DFT results

formula, system, functional, work function [eV]
Hf4VC5, "(001) surface slab, film thickness ~11 Å, {100}-oriented with respect to the parent cubic axes, Si in place of the outermost C", mBEEF, 4.55